First-principles data

crystal; symmetry; case; functional; remark; result
MgNi2O3(O2); Cmcm; -; r2SCAN; -; volume 13 Å³ per atom
BeCuAgSiTe4; I-4; H at an interstitial site; the study of a defect (r²SCAN, against HSE06's band edges); -; defect's formation energy in mid-gap, under the growth that favours it 1.61 eV
Cu3SrO4; Cmmm; -; r²SCAN+U; -; net magnetic moment 0.0 μB per atom
NbSc2Ba5O9Br2; P4mm; -; r²SCAN+rVV10; the magnetic order is undecided; "largest atomic moment 0.69 μB; magnetisation 0.03 T; size of the spin polarisation at Fermi level 81 %; lead of parallel spins over the best other order 0.0 meV per magnetic atom"